orthorhombic Cs3Pb2I3Cl4 (Immm, no. 71)
functional: r2SCAN+rVV10
I 5p-band center vs. VBM (occupied states): -1.79 eV
number of 3p electrons per chlorine atom in filled states: 5.6
Cl 3p-band center vs. VBM (occupied states): -2.44 eV

orthorhombic CsAu2PSe4 (I222, no. 23)
functional: r2SCAN+rVV10
Se 4p-band center vs. VBM (occupied states): -2.81 eV

orthorhombic SrLaCuTe2S (Cmcm, no. 63)
functional: r2SCAN+rVV10
Te 5s-band center vs. VBM (occupied states): -10.49 eV
number of 5p electrons per tellurium atom in filled states: 4.8
Te 5p-band center vs. VBM (occupied states): -2.06 eV
number of 3p electrons per sulfur atom in filled states: 5.0
S 3p-band center vs. VBM (occupied states): -3.23 eV

CsLiY2Te4 (Cmcm)
functional: r2SCAN+rVV10
Te 5p-band center vs. VBM (occupied states): -1.72 eV

Cs2TlGe2I7 (C2/m)
functional: r2SCAN+rVV10
Ge 4s-band center vs. VBM (occupied states): -7.16 eV
number of 4p electrons per germanium atom in filled states: 2.0
number of 5p electrons per iodine atom in filled states: 5.3
I 5p-band center vs. VBM (occupied states): -2.32 eV

Ba3GaAs3 (Pnma)
functional: r2SCAN+rVV10
As 4s-band center vs. VBM (occupied states): -9.56 eV
number of 4p electrons per arsenic atom in filled states: 4.5
As 4p-band center vs. VBM (occupied states): -1.35 eV

tetragonal Cs2MoBr2Cl4 (I4/mmm, no. 139)
functional: r2SCAN+U+rVV10
Cl 3p-band center vs. VBM (occupied states): -2.17 eV

orthorhombic Cu3PSe2S2 (Pmn21, no. 31)
functional: r2SCAN meta-GGA
S 3p-band center vs. VBM (occupied states): -4.81 eV

K3PbS3 (C2/m)
functional: r2SCAN+rVV10
S 3p-band center vs. VBM (occupied states): -1.50 eV

rhombohedral KPrTe2 (potassium praseodymium telluride) (R-3m, no. 166)
functional: r2SCAN+rVV10
Te 5p-band center vs. VBM (occupied states): -1.48 eV

monoclinic CsTlMnCl4 (cesium thallium manganese chloride) (P21/m, no. 11)
functional: r2SCAN+U+rVV10
Mn 3d-band center vs. VBM (occupied states): -2.48 eV
number of 3p electrons per chlorine atom in filled states: 5.6
Cl 3p-band center vs. VBM (occupied states): -1.94 eV

cubic ordered Rb0.25Na0.75PaS3 (Im-3, no. 204)
functional: r2SCAN+rVV10
S 3p-band center vs. VBM (occupied states): -1.47 eV